* monoclinic NbTa6 in #12: SevenNet-l3i5 (machine-learned potential) lowest q = 0 optical phonon frequency ν_opt (minus sign if imaginary) 71.02 1/cm
* hexagonal Cu2Ta in #191: PET-OMat-S (machine-learned potential) lowest q = 0 optical phonon frequency ν_opt (minus sign if imaginary) 106.9 1/cm
* Au5BiS4 in P-1: PET-MAD-S 1.6 (machine-learned potential) lowest q = 0 optical phonon frequency ν_opt (minus sign if imaginary) 10.09 1/cm
* monoclinic Fe2ScYCGe2 in #8: PBEsol lowest q = 0 optical phonon frequency ν_opt (minus sign if imaginary) 125.8 1/cm
* orthorhombic Pd2GdSi in #62: r²SCAN lowest q = 0 optical phonon frequency ν_opt (minus sign if imaginary) 49.54 1/cm
* LiAgMoO4 in I-4: PBEsol lowest q = 0 optical phonon frequency ν_opt (minus sign if imaginary) 67.40 1/cm
* monoclinic Sb2SeTe2 in #12: PET-OMAD-S+D3(BJ) (machine-learned potential) lowest q = 0 optical phonon frequency ν_opt (minus sign if imaginary) 41.41 1/cm
* orthorhombic W2Nb2TaSi10 in #69: PET-OMat-S (machine-learned potential) lowest q = 0 optical phonon frequency ν_opt (minus sign if imaginary) 77.84 1/cm
* tetragonal AlPt7Ge2 in #139: PBEsol lowest q = 0 optical phonon frequency ν_opt (minus sign if imaginary) 62.20 1/cm
* tetragonal Ir5CrV4 in #123: PET-OMat-S (machine-learned potential) lowest q = 0 optical phonon frequency ν_opt (minus sign if imaginary) 50.56 1/cm
* monoclinic Hf6N5 in #12: PBEsol lowest q = 0 optical phonon frequency ν_opt (minus sign if imaginary) 125.5 1/cm
* tetragonal Al4CuTi5 in #123: EAM (force field) lowest q = 0 optical phonon frequency ν_opt (minus sign if imaginary) 42.79 1/cm